{"formula": "single Cu adatom on Ti(0001) with both in-plane lattice constants reduced by 1.5%", "xc": "RPBE", "remark": "not checked against measurements", "hopping diffusion barrier in the easiest direction [eV]": 0.020}
{"formula": "Ru2Al3", "sg": "I4/mmm, no. 139", "case": "Si diffusing by the vacancy mechanism, Si_Ru + V_Ru start, lowest-energy pair with Si on the Al site, rich limits from the elemental phases or spontaneous vacancy formation, competing phases ignored", "xc": "optB86b-vdW on r2SCAN geometries", "remark": "the same calculation in r2SCAN missed its lab check; may not be converged with the cell's size; an upper bound; diffusion in real samples may be far faster", "activation energy of diffusion with equilibrium vacancies (Ru-rich) [eV]": 4.38, "activation energy of diffusion with equilibrium vacancies (Al-rich) [eV]": 2.71}
{"formula": "Si0.5Ge0.5(100), with OH on each dimer's Si and H on its Ge, on alternate sides of the row", "case": "band of the Ge-H stretch of GeH bonded to three Si (one mode per cell) at the reacting site after the step O-H* + HfCl4 → O-HfCl3* + HCl, 1.2 nm² cell", "xc": "r2SCAN+rVV10", "remark": "one random arrangement of the alloy; the product may have lower forms", "mean length of the stretching bonds [Å]": 1.537, "Cartesian force constant between the bond's two atoms (along the bond) [eV/Å²]": 15.3}
{"formula": "amorphous In-Ga-Zn oxide (In:Ga:Zn = 2:3:1)", "case": "In atom (with a share of the trapped electrons; neighbours O at 2.14, 2.17 and 2.30 Å; nearest metal Zn at 2.74 Å; 1.99 Å from the defect) at an O vacancy with one H 3.0 Å away (charge -1; as H on metal; the missing O was bonded to 2 Ga and 1 Zn; the metals nearest to the vacant site are Zn at 1.8 Å, In at 2.0 Å, In at 2.5 Å, Ga at 3.3 Å and Ga at 3.5 Å)", "xc": "r2SCAN ΔSCF", "remark": "not checked against measurements; a learned potential made the glass; metals trap two of the electrons, and in HSE06 such forms are almost never as stable as charge +1; includes a lasting rearrangement of the glass; without the cell's charged background, about 0.2 eV higher per unit of positive charge", "core-level In 3d binding-energy shift (relative to its element's mean in the defect-free film) [eV]": -0.38}
{"formula": "a-Ga-Zn-O (cation ratio Ga:Zn = 1:1)", "case": "O atom (bonded to 2 Ga and 1 Zn; 3.41 Å from the defect) at an O vacancy holding one H (charge +1; as H on metal; the missing O was bonded to 3 Ga; nearest metals Ga at 1.9 Å, Ga at 2.4 Å, Ga at 2.8 Å, Zn at 2.9 Å and Zn at 3.4 Å)", "xc": "DFT-r2SCAN", "remark": "not checked against measurements; a learned potential made the glass; without the cell's charged background, about 0.2 eV higher per unit of positive charge; with the core hole its sign may differ", "initial-state O 1s binding-energy shift (relative to its element's mean in the defect-free film) [eV]": -0.05, "initial-state O 1s binding-energy shift (relative to the same atom without the defect) [eV]": 0.03}
{"formula": "GaN(10-10) with one F on each top Ga and one H on each top N, after 6.1 N per nm² are each replaced by 3 F", "case": "removal of one surface atom as GaF3(g), 0.99 nm² slab cell", "xc": "HSE06//r2SCAN+rVV10", "remark": "not checked against measurements; an upper bound", "removal energy (at the easiest site found, with any ligands taken from the surface) [eV]": 1.88}
{"formula": "AlN(10-10) terminated by Al–NH2 and N–H groups (one per surface Al and N, respectively)", "case": "reaction N-AlMe(OiPr)* + NH2 → N-Al(OiPr)(CH2)* + NH3 (hydrogen abstraction by a radical; following N-H* + AlMe2(OiPr) → N-AlMe(OiPr)* + CH4; the grafted Al is bonded to one N and one NH2 of the surface), A_cell = 0.93 nm²", "xc": "rev-vdW-DF2//r2SCAN+rVV10", "remark": "not checked against measurements", "adsorption energy before reaction (negative if bound) [eV]": -0.45}
{"formula": "polar o-phase (Pca21) ZrO2 (010) film with 6 layers of metal ions and vacuum on both sides", "case": "polar axis ∥ c, double-sided NH3 adsorption at 2 per 27 Å² per face", "xc": "r2SCAN+rVV10", "remark": "not checked against measurements; the lowest empty level may be a vacuum state; sensitive to the arrangement of H; the k-mesh can miss a band edge", "electron affinity (mean of both faces) [eV]": 0.45, "calculated band gap (counting any surface states) [eV]": 4.14}
{"formula": "Cl_O defect in amorphous InGaZnO4", "case": "at an O position whose bonds measured 1.83 and 1.85 Å to Ga and 1.96 Å to Zn before the defect was introduced", "xc": "DFT-r2SCAN", "remark": "a learned potential made the glass; not checked against measurements; one site in one model", "Fermi level, counted upwards from the conduction band minimum, at which the ion takes two electrons and parts into a neutral O vacancy and a distant ion (charge +1) [eV]": 0.77}
{"formula": "aqueous complexation reaction [Hf(OH)2(H2O)6]2+ + C2H6O2 = [Hf(C2H5O2)(OH)(H2O)6]2+ + H2O", "case": "ligand, in any protonation state: ethylene glycol", "xc": "ωB97M-V/C-PCM//B3LYP-D4 with no outer waters", "remark": "not checked against measurements, and ωB97M-V/SMD's mean absolute error on binding constants is 9.3 log units", "log10 of the equilibrium constant at 25 °C": 3.3}
{"formula": "clean Ta(110)", "case": "F atom (bonded to 3 Ta of the surface) of reacted SiF4 (split into F3Si (on Ta) and F (on Ta)), surface concentration Γ = 0.81 nm⁻²", "xc": "r2SCAN ΔSCF on r2SCAN+rVV10 geometries", "remark": "its lab check passed, but had no case like this; other products may be lower", "core-level F 1s binding energy (from the Fermi level, calibrated to one measured line) [eV]": 685.39}
{"formula": "uncoated rutile-phase TiO2(110)", "case": "ordered monolayer of the thiol C11H22S (R-SH → RS* + H*, R = undec-10-enyl, H* on a surface anion), 5.23 molecules/nm², 2 per cell", "xc": "rev-vdW-DF2", "remark": "sensitive to the slab's thickness; not every molecule is bonded to the surface; protons moved, so the layer isn't quite the equation's product", "number of gauche bonds in the tails [per cell]": 0, "mean number of bonds to the surface [per molecule]": 0.5, "bond length from the molecule's S to the surface's Ti [Å]": 2.39}